First-principles data

Formula	Symmetry	Case	Theory	Result
In3Ni2Pd	Cmmm	+2% (001) biaxial strain	DFT-PBEsol	electronic density of states near the Fermi level (within about 0.2 eV) 0.527 states/eV per atom; strain energy 10.45 meV atom⁻¹; average in-plane normal stress (+ tensile, − compressive) 4.373 GPa
FeNbZn2	P4/mmm	-	WC	electronic density of states near the Fermi level (within about 0.2 eV) 0.546 states/eV per atom; ⟨v_F⟩ 4.148 10⁵ m/s; spin polarization P close to the Fermi level -15.24 %; highest spin moment of any atom 2.427 Bohr magnetons